First-principles data

InP(110)/CdSnAs2(110) by r2SCAN+rVV10 → separation work 1.48 J/m^2, minimum atom–atom separation across the interface 2.53 Å, interface dipole Δ 0.05 eV
tetragonal PbTiO3(100)/ScAl3N4(010) [wurtzite (11-20)] by r2SCAN+rVV10 → separation work 2.44 J/m^2, closest atomic contact across the interface 1.86 Å, interface dipole Δ 0.60 eV
P6/mmm YSi2(10-10) on Pm-3m ScF3(100) by r2SCAN+rVV10 (remark: this method failed a lab check: work of separation) → separation work 0.56 J/m^2
HgCdTe2(001) [zincblende (100)]/cubic GeTe(100) by r2SCAN+rVV10 → separation work 0.31 J/m^2, closest atomic contact across the interface 3.22 Å, interface dipole Δ 0.06 eV
Ti3InN(111)/Ag3Sn(100) by r2SCAN+rVV10 → separation work 2.69 J/m^2, closest atomic contact across the interface 2.84 Å, contact potential 0.07 eV
VIr3(100)/MgCN2(01-12) by r2SCAN+rVV10 (remark: this method failed a lab check: work of separation) → separation work 1.24 J/m^2
CdTe(110)/AgI(110) by r2SCAN+rVV10 → separation work 0.55 J/m^2, minimum atom–atom separation across the interface 2.71 Å, interface dipole Δ -0.42 eV
Tl2O(0001)/MgPdF6(0001) by r2SCAN+rVV10 → separation work 1.32 J/m^2, closest atomic contact across the interface 2.13 Å, interface dipole Δ -4.12 eV
Hf3AlN(010)/IrO2(100) by r2SCAN+rVV10 → separation work 6.91 J/m^2, closest atomic contact across the interface 2.14 Å, contact potential -1.76 eV
Si2CN4(100)/FeP2(010) by r2SCAN+rVV10 → separation work 1.25 J/m^2, closest atomic contact across the interface 1.64 Å, interface dipole Δ 0.69 eV
Rh(111)/AlAs(111)A by r2SCAN+rVV10 (remark: this method failed a lab check: work of separation) → separation work 2.87 J/m^2
tetragonal MoO2(100)/HfS2(0001) by r2SCAN+rVV10 (remark: this method failed a lab check: work of separation) → separation work 0.24 J/m^2
P63/mmc Ru(0001) on C2/m Ta2Te3(20-1) by r2SCAN+rVV10 → separation work 1.51 J/m^2, closest atomic contact across the interface 2.59 Å, contact potential 0.37 eV
Pt(111)/MgTe(11-20) by r2SCAN+rVV10 (remark: this method failed a lab check: work of separation) → separation work 1.66 J/m^2
hexagonal La(0001)/Si2N2O(010) by r2SCAN+rVV10 (remark: this method failed a lab check: work of separation) → separation work 2.84 J/m^2
P-6m2 WC(11-20) on P63mc ZnO(11-20) by r2SCAN+rVV10 (remark: this method failed a lab check: work of separation) → separation work 2.47 J/m^2
SrNb2O6(010)/Cu2SiSe3(010) by r2SCAN+rVV10 → separation work 0.69 J/m^2, closest atomic contact across the interface 1.67 Å, interface dipole Δ -0.97 eV
Pm-3m FeNi3(110) on P-3m1 ZrTe2(0001) by r2SCAN+rVV10 → separation work 1.72 J/m^2, closest atomic contact across the interface 2.50 Å, contact potential -0.59 eV
Fm-3m HfN(100) on F-43m AlSb(110) by r2SCAN+rVV10 (remark: this method failed a lab check: work of separation) → separation work 1.33 J/m^2
BaAl2O4(0001)/Ba3V2O8(0001) by r2SCAN+rVV10 → separation work 1.36 J/m^2, closest atomic contact across the interface 1.85 Å, interface dipole Δ 2.19 eV
AlInAs2(001) [zincblende (100)]/SrTiN2(001) by r2SCAN+rVV10 → separation work 0.77 J/m^2, closest atomic contact across the interface 2.10 Å, interface dipole Δ 1.33 eV
Ag2SO4(011)/InP(110) by r2SCAN+rVV10 → separation work 1.16 J/m^2, closest atomic contact across the interface 2.19 Å, interface dipole Δ -0.06 eV
CuAu(101) on top of TaN-ended TaN(0001) (ε-TaN structure) by r2SCAN+rVV10 → ideal work of separation (W_sep) 1.93 J/m^2, W_ad (capped at 2γ_metal) 1.93 J/m^2, Young contact angle θ_Y 68 degrees, interfacial distance 2.18 Å
NbSb2(20-1)/Ag(100) by r2SCAN+rVV10 → separation work 1.59 J/m^2, closest atomic contact across the interface 2.66 Å, contact potential 0.55 eV
MoO3(100)/SrMg2As2(0001) by r2SCAN+rVV10 → separation work 1.07 J/m^2, closest atomic contact across the interface 1.97 Å, interface dipole Δ 2.69 eV
Pm-3m ScAl3(100) on P43212 ZnP2(001) by r2SCAN+rVV10 (remark: this method failed a lab check: work of separation) → separation work 1.21 J/m^2
BaCu4S3(010)/NaTmS2(0001) by r2SCAN+rVV10 → separation work 1.06 J/m^2, closest atomic contact across the interface 2.58 Å, interface dipole Δ 1.47 eV
P63/mmc Nb4AlC3(0001) on Pm-3m VTc(111) by r2SCAN+rVV10 → separation work 4.93 J/m^2, closest atomic contact across the interface 2.42 Å, contact potential 0.04 eV
R3c BaB2O4(11-20) on C2/m Ga2O3(100) by r2SCAN+rVV10 → separation work 0.71 J/m^2, closest atomic contact across the interface 1.90 Å, interface dipole Δ -1.31 eV
Ba2ZnN2(001)/Sb2S3(100) by r2SCAN+rVV10 → separation work 0.64 J/m^2, closest atomic contact across the interface 3.20 Å, interface dipole Δ -2.43 eV
hexagonal YSi2(11-20)/K2O(111) by r2SCAN+rVV10 (remark: this method failed a lab check: work of separation) → separation work 0.36 J/m^2
TiRe(100)/rock-salt NbN(100) by r2SCAN+rVV10 → separation work 6.90 J/m^2, closest atomic contact across the interface 2.10 Å, contact potential 1.01 eV